Calculated properties

spinel magnesium indate / r²SCAN / position of the strongest infrared absorption band 366 cm⁻¹ / I_IR of the strongest band 3244 km/mol / sum of IR intensities 4104 km/mol / largest ω_LO among the polar modes 615 cm⁻¹
Sc₃Se₄ (Cmmm) / r²SCAN / λ 0.23 / relative contribution of the three lowest phonon branches to λ 9 % / SC transition temperature (Tc) 0.00 K / T_c^aniso 0.22 K / Sommerfeld constant γ including the electron-phonon factor (1 + λ) 5.9 mJ/(K² mol of formula units) / density of states at the Fermi level for both spins 0.29 per eV per atom
RbCo2Se3 (Cmcm), at 300 K / r²SCAN / phonon frequency below which 50% of the heat is carried for a grain size of 100 nm 57 cm⁻¹ / phonon frequency below which 90% of the heat is carried for a grain size of 100 nm 179 cm⁻¹
CaZrGeO₅ (P1̄), hole transport / HSE06+SOC / thermopower at 300 K for a doping level of 1e+18 cm⁻³ 755 μV K⁻¹ / thermopower at 300 K for a doping level of 1e+19 cm⁻³ 557 μV K⁻¹ / thermopower at 300 K for a doping level of 1e+20 cm⁻³ 359 μV K⁻¹ / thermopower at 300 K for a doping level of 1e+21 cm⁻³ 162 μV K⁻¹
spinel magnesium orthogermanate / r²SCAN / upper limit of the phonon spectrum 807 cm⁻¹ / highest LO phonon frequency at Γ 807 cm⁻¹ / ⟨ω_ph⟩ 426 cm⁻¹ / Debye temperature from the mean lattice vibrational frequency 817 K / largest gap in the phonon spectrum 103 cm⁻¹ / zero-point energy 79.2 meV per atom
BaSrNF (R3m), at 300 K / r²SCAN / phonon frequency below which 50% of the heat is carried for a grain size of 100 nm 68 cm⁻¹ / phonon frequency below which 90% of the heat is carried for a grain size of 100 nm 242 cm⁻¹
digold sulfide (Pn3̄m), Au 4f7/2 core level / HSE / binding energy relative to the valence band maximum 82.06 eV
Al2SeO6 (Pnnm) / r²SCAN / ε(0) 9.1